Simulation summary

Calculations on the (100) surface of Sc3SnO (P4/mbm) (6.2 Å film) with r²SCAN yield a mean distance to the nearest neighbour of 2.263 Å, a distance between the film's outermost nuclei of 5.119 Å and a shortest distance between two atoms of 2.012 Å.

With r²SCAN, we obtain for an isolated sheet of W₂ReS₄Se₂ (Cm) (1 layer) (remark: doubtful) a work function of 4.14 eV.

Calculations on a sheet of HfSn3S5Se3 (Pm) (2 layers) with r²SCAN+rVV10+SOC yield an electron effective mass of 0.34 m_e.

With HISS+SOC, we obtain for ordered CdS₀.₈Se₀.₂(100) (I4̄) (13.9 Å film) a calculated band gap of 2.14 eV.